Computed values

DFT-PBEsol run on perovskite CaTiO3:Na,Nb (4 Na_Ca + 4 Nb_Ti per 8 f.u.), one quasi-random cell, stress-free, space group P1, pseudocubic axes a ≤ b ≤ c (remark: not checked against measurements; the perovskite cell's tilts and polarity may come from its cation order; includes local shifts around the defects) finished: mean Ti polar displacement along the a axis = 0.003 angstrom, mean polar off-centring of titanium along the b axis = 0.020 angstrom, average Ti polar off-centering along c = 0.115 angstrom
r2SCAN+rVV10 run on perovskite BaTiO3 with 1 Mg for Ti and 2 La for Ba in 8 formula units, lowest arrangement found, stress-free, space group Cm, pseudocubic axes a ≤ b ≤ c (remark: not checked against measurements; functionals disagree on whether it's polar; includes local shifts around the defects) finished: mean Ti polar displacement along the a axis = 0.027 angstrom, mean polar off-centring of titanium along the b axis = 0.089 angstrom, average Ti polar off-centering along c = 0.089 angstrom
r2SCAN+rVV10 run on anatase TiO2 co-doped with 1 Be and 2 Sb on Ti sites per 16 formula units, lowest arrangement found, stress-free, space group P1, the ideal anatase cell's axes a ≤ b (remark: not checked against measurements; includes local shifts around the defects) finished: mean Ti polar displacement along the a axis = 0.002 angstrom, mean polar off-centring of titanium along the b axis = 0.014 angstrom, average Ti polar off-centering along c = 0.018 angstrom
DFT-PBEsol run on perovskite BaTiO3/BaSnO3 (001) superlattice, 2 and 2 cation planes in turn, stress-free, space group Amm2, pseudocubic axes a ≤ b (remark: not checked against measurements; its symmetry isn't settled) finished: mean Ti polar displacement along the a axis = 0.146 angstrom, mean polar off-centring of titanium along the b axis = 0.146 angstrom, average Ti polar off-centering along c = 0.000 angstrom, ionic polarization calculated from formal charges = 15.0 μC/cm2
r2SCAN+rVV10 run on perovskite CaTiO3 with 1 C for Ti in 8 formula units, stress-free, space group P1, pseudocubic axes a ≤ b ≤ c (remark: not checked against measurements; includes local shifts around the defects) finished: mean Ti polar displacement along the a axis = 0.029 angstrom, mean polar off-centring of titanium along the b axis = 0.032 angstrom, average Ti polar off-centering along c = 0.078 angstrom
r2SCAN+rVV10 run on perovskite-phase CaTiO3 with 1 lanthanum and 1 sodium co-substituted for calcium in every 8 formula units, lowest arrangement found, stress-free, space group Pm, pseudocubic axes a ≤ b ≤ c (remark: not checked against measurements; the perovskite cell's tilts and polarity may come from its cation order; includes local shifts around the defects) finished: mean Ti polar displacement along the a axis = 0.000 angstrom, mean polar off-centring of titanium along the b axis = 0.002 angstrom, average Ti polar off-centering along c = 0.074 angstrom
DFT-PBEsol run on perovskite SrTiO3:Ca,Zr (6 Ca_Sr + 6 Zr_Ti per 8 f.u.), one quasi-random cell, stress-free, space group P1, pseudocubic axes a ≤ b ≤ c (remark: not checked against measurements; the perovskite cell's tilts and polarity may come from its cation order; omits the quantum motion that keeps real SrTiO3 non-polar; includes local shifts around the defects) finished: mean Ti polar displacement along the a axis = 0.046 angstrom, mean polar off-centring of titanium along the b axis = 0.032 angstrom, average Ti polar off-centering along c = 0.139 angstrom
DFT-PBEsol run on Y/Cl co-substituted rutile TiO2 (1 Ti-site Y and 1 O-site Cl per 16 f.u.), lowest arrangement found, stress-free, space group Cm, the ideal rutile cell's axes a ≤ b (remark: not checked against measurements; the rutile cell can't hold a distortion that may lower it; undoped rutile TiO2 comes out much too soft; includes local shifts around the defects) finished: mean Ti polar displacement along the a axis = 0.085 angstrom, mean polar off-centring of titanium along the b axis = 0.085 angstrom, average Ti polar off-centering along c = 0.013 angstrom
DFT-PBEsol run on perovskite-phase BaTiO3 with 1 zinc and 2 niobium co-substituted for titanium in every 8 formula units, lowest arrangement found, stress-free, space group Cm, pseudocubic axes a ≤ b ≤ c (remark: not checked against measurements; includes local shifts around the defects) finished: mean Ti polar displacement along the a axis = 0.066 angstrom, mean polar off-centring of titanium along the b axis = 0.111 angstrom, average Ti polar off-centering along c = 0.111 angstrom
r2SCAN+rVV10 run on anatase TiO2 co-doped with 2 Y and 1 Mo on Ti sites per 16 formula units, lowest arrangement found, stress-free, space group P1, the ideal anatase cell's axes a ≤ b (remark: not checked against measurements; includes local shifts around the defects) finished: mean Ti polar displacement along the a axis = 0.023 angstrom, mean polar off-centring of titanium along the b axis = 0.013 angstrom, average Ti polar off-centering along c = 0.002 angstrom